{"formula": "Ta2Te2Se", "case": "nanosheet", "xc": "HSE", "calculated HOMO-LUMO energy gap ΔEHL [eV]": 0.000}
{"formula": "SiBi4Te7", "sg": "P-3m1", "case": "Bi-site Pb (Pb_Bi) (site 2 of 2), 25% Pb", "xc": "LDA", "calculated HOMO-LUMO energy gap ΔEHL [eV]": 0.000, "calculated largest energy gap near the Fermi level [eV]": 0.204}
{"formula": "zinc-blende AlSb", "case": "Al-site Nb (Nb_Al), 1 in 16", "xc": "LDA", "calculated HOMO-LUMO energy gap ΔEHL [eV]": 0.334}
{"formula": "CsYIn2Br6", "sg": "R3", "case": "neutral In vacancy (site 2 of 2), 30-atom cell", "xc": "DD-r2SCANH", "calculated HOMO-LUMO energy gap ΔEHL [eV]": 2.243, "total magnetization of the cell [μ_B]": 1, "maximum local spin moment [μ_B]": 0.407}
{"formula": "ordered In0.5Ga0.25Al0.25As", "sg": "P3m1", "case": "Al-site Zn (Zn_Al), 1 in 4", "xc": "GGA-PBEsol", "calculated HOMO-LUMO energy gap ΔEHL [eV]": 0.000}
{"formula": "Sr3Cu2Zn2Sb4", "sg": "P-3m1", "case": "Mg substituting for Cu, 1 in 8", "xc": "vdW-DF-cx", "calculated HOMO-LUMO energy gap ΔEHL [eV]": 0.000}
{"formula": "Ca3RuO6", "sg": "R-3", "case": "S substituting for O (site 2 of 2), 1 in 24", "xc": "GGA-PBEsol", "calculated HOMO-LUMO energy gap ΔEHL [eV]": 0.000}
{"formula": "InTe-I", "case": "In-site Si (Si_In) (4-fold site), 25% Si", "xc": "GGA-PBEsol", "calculated HOMO-LUMO energy gap ΔEHL [eV]": 0.000}
{"formula": "ordered InAs0.2Sb0.8", "sg": "Cm", "case": "neutral Sb monovacancy (V_Sb) (site 2 of 4), 30-atom cell", "xc": "r²SCAN", "calculated HOMO-LUMO energy gap ΔEHL [eV]": 0.000}
{"formula": "Pb5SnTe6", "sg": "P2/m", "case": "neutral Te-on-Pb antisite (Te_Pb) (site 2 of 3), 24-atom cell", "xc": "SCAN", "calculated HOMO-LUMO energy gap ΔEHL [eV]": 0.000}
{"formula": "Ga7P4As3", "sg": "Cm", "case": "As-site Ge (Ge_As) (site 2 of 3), 1 in 9", "xc": "GGA-PBEsol", "calculated HOMO-LUMO energy gap ΔEHL [eV]": 0.000}
{"formula": "Cu2ZnSnSe4", "sg": "I-42m", "xc": "LC-ωPBE", "calculated HOMO-LUMO energy gap ΔEHL [eV]": 5.453}
{"formula": "enargite-type Cu3PSe4", "xc": "LDA", "calculated HOMO-LUMO energy gap ΔEHL [eV]": 0.052}
{"formula": "RbMgBiCl6", "sg": "P312", "case": "neutral Cl monovacancy (V_Cl), 27-atom cell", "xc": "M08-SO", "calculated HOMO-LUMO energy gap ΔEHL [eV]": 3.888, "total magnetization of the cell [μ_B]": 1, "maximum local spin moment [μ_B]": 0.485}
{"formula": "Ba3Au2Zn2As4", "sg": "P-3m1", "xc": "HSE", "calculated HOMO-LUMO energy gap ΔEHL [eV]": 0.068}
{"formula": "zinc-blende HgSe", "sg": "F-43m", "case": "Hg-site Ta (Ta_Hg), 1 in 16", "xc": "r2SCAN+D3(BJ)-ATM", "remark": "doubtful: the moment doesn't fit the electron count, so bands are partly filled on this k-mesh", "calculated HOMO-LUMO energy gap ΔEHL [eV]": 0.000}
{"formula": "ordered In0.6Ga0.4As0.4Sb0.6", "sg": "F222", "case": "In-site Zn (Zn_In) (next to 4 As), 1 in 9", "xc": "r²SCAN", "calculated HOMO-LUMO energy gap ΔEHL [eV]": 0.000}
{"formula": "ZrBrCl", "case": "Cl-site Se (Se_Cl) in a sheet, 8.33% Se", "xc": "GGA-PBEsol", "calculated HOMO-LUMO energy gap ΔEHL [eV]": 0.116}
{"formula": "ordered InP0.125As0.875", "sg": "Pm", "xc": "LDA", "calculated HOMO-LUMO energy gap ΔEHL [eV]": 0.000}
{"formula": "SrAu4Sn", "sg": "F-43m", "case": "La substituting for Sr, 1 in 4", "xc": "AM05", "calculated HOMO-LUMO energy gap ΔEHL [eV]": 0.000}
{"formula": "In5GaAs5Sb", "sg": "Cm", "case": "neutral As interstitial (As_i), 36-atom cell", "xc": "r²SCAN", "calculated HOMO-LUMO energy gap ΔEHL [eV]": 0.000}
{"formula": "hexagonal WO3", "sg": "P6/mmm", "case": "W-site Cu (Cu_W), 1 in 6", "xc": "GGA-PBEsol", "calculated HOMO-LUMO energy gap ΔEHL [eV]": 0.000}
{"formula": "Ag2Ga2Se3Po", "sg": "C2", "xc": "GAM", "calculated HOMO-LUMO energy gap ΔEHL [eV]": 0.107}
{"formula": "ordered MoS0.5SeTe0.5", "sg": "Pmn21", "case": "neutral Mo monovacancy (V_Mo) (next to 3 S and 3 Se), 24-atom cell", "xc": "r2SCAN+rVV10+SOC", "calculated HOMO-LUMO energy gap ΔEHL [eV]": 0.000}
{"formula": "ordered PbS0.25Se0.75", "sg": "Imm2", "case": "neutral S monovacancy (V_S), 32-atom cell", "xc": "HSE", "calculated HOMO-LUMO energy gap ΔEHL [eV]": 0.000}
{"formula": "In5GaAs4Sb2", "sg": "P3m1", "case": "As-site Si (Si_As) (site 1 of 4), 1 in 12", "xc": "r²SCAN", "calculated HOMO-LUMO energy gap ΔEHL [eV]": 0.000}
{"formula": "ordered InP0.625Sb0.375", "sg": "Pm", "case": "Sb-site As (As_Sb) (site 1 of 3), 1 in 6", "xc": "OFR2", "calculated HOMO-LUMO energy gap ΔEHL [eV]": 0.000}
{"formula": "V2O5", "sg": "Fdd2", "case": "neutral O monovacancy (v_O) (site 2 of 3), 28-atom cell", "xc": "GW (G0W0@r2SCAN)", "calculated HOMO-LUMO energy gap ΔEHL [eV]": 3.100}
{"formula": "Mn2CoAl", "sg": "F-43m", "case": "Co-site As (As_Co), 1 in 8", "xc": "r²SCAN", "calculated HOMO-LUMO energy gap ΔEHL [eV]": 0.000}
{"formula": "AgCr4AlS8", "sg": "F-43m", "case": "neutral Cr vacancy, 28-atom cell", "xc": "SCAN+rVV10", "remark": "not the ground state", "calculated HOMO-LUMO energy gap ΔEHL [eV]": 0.251}
{"formula": "Mo4S5Se3", "sg": "P3m1", "case": "neutral Se vacancy (site 3 of 3), 36-atom cell", "xc": "GFN1-xTB (tight binding)", "remark": "doubtful: it relaxed to a cell whose proportions differ from the given one's by over 8%", "calculated HOMO-LUMO energy gap ΔEHL [eV]": 0.034}
{"formula": "ordered MoS1.5Te0.5", "sg": "P-3m1", "case": "neutral Te-on-S antisite (Te_S) (site 2 of 3), 36-atom cell", "xc": "r2SCAN+D3(BJ)", "calculated HOMO-LUMO energy gap ΔEHL [eV]": 0.193}